DFT (r2SCAN) run on LiBe2BO4(010) (#31) finished: surface formation energy = 1.02 J/m²
DFT (r2SCAN) run on Zn3GeAs2S2(114) (#115) finished: surface formation energy = 0.58 J/m²
DFT (r2SCAN) run on Be3GePN5 (C2), (201) surface finished: surface formation energy = 2.53 J/m²
r²SCAN+U run on CuMg4O5 (C2/m), (10-2) surface finished: surface formation energy = 0.90 J/m²
DFT (LDA) run on SmPt2Ge (Pnma), (201) surface finished: surface formation energy = 1.41 J/m²
DFT (r2SCAN) run on Li3Ta5V3Fe3Co5Si8(0001) (#160), spin polarization neglected (remark: may be polar) finished: surface formation energy = 2.10 J/m²
DFT (r2SCAN) run on ScIn2F7(201) (#8) finished: surface formation energy = 0.31 J/m²
DFT (r2SCAN) run on KTlAl2As4S10(110) (#1) finished: surface formation energy = 0.23 J/m²
DFT (r2SCAN) run on Lu2OsAl3(10-11) (#166) finished: surface formation energy = 1.64 J/m²
DFT (PBEsol) run on CaNiIr (Imma), (211) surface, no spin finished: surface formation energy = 1.70 J/m²
DFT (r2SCAN) run on HfZr2(0001) (#191) finished: surface formation energy = 2.11 J/m²
DFT (r2SCAN) run on Pt27Cu5(112) (#139) finished: surface formation energy = 1.70 J/m²